formula & symmetry & system & method & remark & result \\
\hline
calcium fluoride & #225 & diffusion of interstitial aluminum, path: the lowest for long-range travel, charge +1 & DFT-HSE06 & not checked against measurements & migration barrier 1.14 eV \\
protolytic elimination of CH₄ from Pt(CH₃)₂(CO)₂ + CH₃OH to form Pt(CH₃O)(CH₃)(CO)₂ in the gas phase & - & - & ωB97M-V//ωB97X-D3(BJ) & this method missed its lab check on transition metals' reaction enthalpies & reaction enthalpy at 298 K -12.0 kJ/mol; Gibbs energy of reaction at 100 °C and 1 bar 2.2 kJ/mol; Gibbs energy of reaction at 200 °C and 1 bar 6.0 kJ/mol; Gibbs energy of reaction at 300 °C and 1 bar 9.7 kJ/mol; Gibbs energy of reaction at 400 °C and 1 bar 13.5 kJ/mol \\
Ge(100)-(2×1), with one F on each dimer atom & - & etch step (*Ge)GeF3 + H2O(g) → *GeH + GeF3(OH)(g) (H2O breaking the last Ge-Ge back bond; once the site has reacted with 2 F2), 1.28 nm² cell & r²SCAN+rVV10 & this method missed its lab check on barriers; a barrierless path may exist; a higher saddle may lie on the way; other bonds change too; the saddle covers only a later part of the step & activation barrier (from the adsorbed state) 1.66 eV; transition-state energy (relative to the separated reactants) 0.70 eV \\
α-aluminum oxide & #167 & defect pair of a fluorine-for-oxygen substitution and a carbon-for-oxygen substitution (F_O–C_O), charge 0, spin 1/2, about C1 symmetry, nucleus: C with 4 Al at 1.90 to 1.97 Å, part of the defect and with the most spin & r²SCAN on HSE06 geometries & - & net spin on the atom (in its Voronoi cell) 0.736 electrons \\